At the DFT-r2SCAN level, Hf3O3N2 (Cm) (remark: without LO-TO splitting) shows a top optical phonon of 752 cm⁻¹.